Q: What does r2SCAN give for ScZr2Ru in No. 44?
A: The ω_p is 3.60 eV, the √⟨v_F²⟩ is 4.07 ×10⁵ m/s, the resistivity–mean free path product (ρλ) is 16.8 ×10⁻¹⁶ Ω m², the minimum plasma frequency is 3.44 eV, the largest principal plasma frequency is 3.82 eV and the figure of merit ρλ along the optimal transport axis is 14.6 ×10⁻¹⁶ Ω m².

Q: What does r2SCAN give for PdBiSb in No. 198?
A: The ω_p is 3.23 eV, the √⟨v_F²⟩ is 5.40 ×10⁵ m/s and the resistivity–mean free path product (ρλ) is 27.5 ×10⁻¹⁶ Ω m².